Calculated properties

At the r2SCAN on HSE06 geometries level, the Sn_Si–Ni_i pair in diamond cubic Si (charge +1, spin 1/2, about Cs symmetry, nucleus: Si with 4 Si at 2.34 to 2.36 Å, 4.57 Å from the atom with the most spin, mean of 2 alike) (remark: sensitive to the k-mesh; the isotropic part lacks core polarization) shows an A_iso(²⁹Si) of -5.32 MHz and a b(²⁹Si) (A∥ = a + 2b) of -2.86 MHz. At the r2SCAN on HSE06 geometries level, the F_C–Ga_Si pair in 4H-SiC (P63mc) (4H polytype, charge +1, spin 1/2, on the hexagonal site of Si and the quasi-cubic site of C, about C1 symmetry, nucleus: Si with 4 C at 1.84 to 1.90 Å, 3.14 Å from the atom with the most spin) (remark: this charge is never the stable one; the isotropic part lacks core polarization) shows an A_iso(²⁹Si) of -80.7 MHz and a b(²⁹Si) (A∥ = a + 2b) of -1.19 MHz.